4H-carborundum, (B_Si–Cl_C) defect complex, ground-state structure at each charge state q; DD-r2SCAN (remark: not checked against measurements); lowest principal value of the elastic dipole tensor for q = +1, E_F = E_VBM (positive = expansive): 0.1 eV; intermediate principal double-force moment of the defect (elastic dipole, positive = expansive), charge +1, Fermi level at the top of the valence band: 6.5 eV; elastic dipole tensor, max. principal value (q = +1, E_F at VBM, > 0 for expansion): 12.9 eV
wurtzite aluminium nitride in P63mc, hexagonal, (Sc_Al–Zr_Al) defect complex, ground-state structure at each charge state q; HSE06 (remark: not checked against measurements); minimum principal component of the elastic dipole tensor for q = 0 (positive = expansive): 19.5 eV; middle principal value of the elastic dipole tensor P_ij at q = 0 (positive = expands the crystal): 22.5 eV; P_1 in the 0 charge state (elastic dipole principal values ordered P_1 ≥ P_2 ≥ P_3, positive for dilatation of the crystal): 26.4 eV
wurtzite GaN in P63mc, Mn on Ga's site next to Si on Ga's site, in its lowest form at each charge; DD-r2SCAN (remark: the pair may not be bound; not checked against measurements); lowest principal value of the elastic dipole tensor for q = +2, E_F = E_VBM (positive = expansive): -12.5 eV; intermediate principal double-force moment of the defect (elastic dipole, positive = expansive), charge +2, Fermi level at the top of the valence band: -5.5 eV; elastic dipole tensor, max. principal value (q = +2, E_F at VBM, > 0 for expansion): 1.3 eV